Calculated properties

crystal	symmetry	case	functional	remark	result
monoclinic Ge₂Si₄W₃	C2/m, No. 12	-	DFT-LDA	-	density of states within about 0.4 eV of the Fermi energy 0.189 states/eV per atom
Ti2WMoSi4	Pmm2	Zr substituting for Ti (next to 4 Mo, 6 Si and 2 Ti), 1 in 8	GGA-PBEsol	-	density of states within about 0.4 eV of the Fermi energy 0.455 states/eV per atom
hexagonal HfSTe	P6̄m2, No. 187	-	DFT-LDA	-	density of states within about 0.4 eV of the Fermi energy 0.572 states/eV per atom
triclinic NbS₈SnTi₂	P1̄, No. 2	-	PBE+D3(BJ)	doubtful	density of states within about 0.4 eV of the Fermi energy 0.328 states/eV per atom
B2 LaMg	Pm-3m	-	PW91	-	density of states within about 0.4 eV of the Fermi energy 1.054 states/eV per atom
cubic Re₂TaTi	Fm3̄m, No. 225	point defect Nb_Ti, 1 in 8	GGA-PBE	-	density of states within about 0.4 eV of the Fermi energy 0.507 states/eV per atom
tetragonal Al₂NbNi	I4̄m2, No. 119	-	GGA-PBEsol	-	density of states within about 0.4 eV of the Fermi energy 0.813 states/eV per atom
α′-CoFe	-	-	r²SCAN	doubtful	density of states within about 0.4 eV of the Fermi energy 0.366 states/eV per atom; spin polarization near EF -28.74 %
rhombohedral AgAu₃	R3̄m, No. 166	point defect V_Au⁰ (site 4 of 4), 32-atom cell	WC	doubtful	density of states within about 0.4 eV of the Fermi energy 0.344 states/eV per atom
rhombohedral CNi₃	-	point defect Au_Ni, 1 in 24	GGA-PBE	-	density of states within about 0.4 eV of the Fermi energy 0.565 states/eV per atom
trigonal Si₂Sr	P3̄m1, No. 164	point defect As_Si, 1 in 18	GGA-PBE	-	density of states within about 0.4 eV of the Fermi energy 0.262 states/eV per atom
Ti6GaAl5	C2/m	-	GGA-PBEsol	-	density of states within about 0.4 eV of the Fermi energy 0.859 states/eV per atom; Hill-averaged shear modulus GH 71.53 GPa; VRH-averaged elastic modulus E 179.4 GPa
monoclinic PbSSe₂Zr	Cm, No. 8	-	GGA-PBE	doubtful: the average over energy may be far from the value at the Fermi level itself, and can even change the other way	density of states within about 0.4 eV of the Fermi energy 0.279 states/eV per atom
orthorhombic Pd₃Pt₂RuSi₃	Amm2, No. 38	-	GGA-PBEsol	-	density of states within about 0.4 eV of the Fermi energy 0.482 states/eV per atom
tetragonal NbPSi	P4/nmm, No. 129	point defect V_P⁰, 24-atom cell	GGA-PBEsol	-	density of states within about 0.4 eV of the Fermi energy 0.279 states/eV per atom
monoclinic ordered In₀.₂₅Ga₀.₇₅P₀.₂₅Sb₀.₇₅	Pm, No. 6	-	vdW-DF-cx	-	density of states within about 0.4 eV of the Fermi energy 0.074 states/eV per atom; excess enthalpy over a mechanical mixture of Amm2 Ga₄PSb₃ and Amm2 In₄PSb₃ 14.87 meV/atom
hexagonal ordered Hf₀.₅Zr₀.₅N	P6̄m2, No. 187	point defect Se_N, 5.56% Se	DFT-LDA	-	density of states within about 0.4 eV of the Fermi energy 0.258 states/eV per atom
Ti	Im-3m	-	GGA-PBEsol	-	density of states within about 0.4 eV of the Fermi energy 2.170 states/eV per atom
tetragonal CoSi₂TiZr	I4̄m2, No. 119	point defect Hf_Zr, 1 in 5	r²SCAN	-	density of states within about 0.4 eV of the Fermi energy 0.581 states/eV per atom; spin polarization near EF 36.94 %; net μ_spin per cell 8.09 μ_B; largest on-site spin moment 1.192 μ_B
orthorhombic ordered Hf₀.₅Ti₀.₅NbN₂	Pmm2, No. 25	point defect V_Ti⁰, 32-atom cell	r²SCAN	-	density of states within about 0.4 eV of the Fermi energy 0.360 states/eV per atom
ScVC2	R-3m	Ti substituting for Sc, 25% Ti	revPBE	-	density of states within about 0.4 eV of the Fermi energy 0.299 states/eV per atom
trigonal AlCHfNb	P3̄m1, No. 164	point defect B_C (next to 6 Nb), 1 in 8	GGA-PBE	-	density of states within about 0.4 eV of the Fermi energy 0.349 states/eV per atom
hexagonal CNb₂P	P6₃/mmc, No. 194	point defect B_C, 1 in 8	GGA-PBEsol	-	density of states within about 0.4 eV of the Fermi energy 0.327 states/eV per atom
La2C3	I-43d	neutral La vacancy, 40-atom cell	r²SCAN+D3(BJ)	-	density of states within about 0.4 eV of the Fermi energy 0.457 states/eV per atom
orthorhombic Al₂CuIr	Cmme, No. 67	point defect In_Al (12-fold site), under +1.2% of biaxial strain in the (010) plane (on the ordered crystal's own axes), 1 in 16	GGA-PBEsol	-	density of states within about 0.4 eV of the Fermi energy 0.090 states/eV per atom
orthorhombic Au₄In₃Sn	Pmm2, No. 25	point defect Ag_Au (next to 2 Au, 3 In and 4 Sn), 25% Ag	PW91	-	density of states within about 0.4 eV of the Fermi energy 0.347 states/eV per atom
tetragonal Al₄Ba	I4/mmm, No. 139	point defect V_Ba⁰, under +1.5% of biaxial strain in the (001) plane, 25-atom cell	SCAN	-	density of states within about 0.4 eV of the Fermi energy 0.288 states/eV per atom
rhombohedral Bi₃Hf₆SbW₆	R3, No. 146	-	GGA-PBE	-	density of states within about 0.4 eV of the Fermi energy 0.597 states/eV per atom; excess enthalpy over a mechanical mixture of R32 Hf₃W₃Sb₂ and R32 Hf₃W₃Bi₂ -0.127 meV/atom
trigonal NaO₃Ti₂	P3̄m1, No. 164	point defect F_O (6-fold site), 16.7% F	GGA-PBE	-	density of states within about 0.4 eV of the Fermi energy 0.618 states/eV per atom
SrCuSb	P63/mmc	neutral Sb vacancy, 24-atom cell	DFT-LDA	-	density of states within about 0.4 eV of the Fermi energy 0.296 states/eV per atom
AlB2-type B₂Ta	P6/mmm, No. 191	point defect P_B, under +0.75% of biaxial strain in the (0001) plane, 6.25% P	DFT-LDA	-	density of states within about 0.4 eV of the Fermi energy 0.365 states/eV per atom
InMo₆Se₈ Chevrel phase	-	point defect Br_Se (3-fold site), 1 in 16	GFN1-xTB (tight binding)	-	density of states within about 0.4 eV of the Fermi energy 0.687 states/eV per atom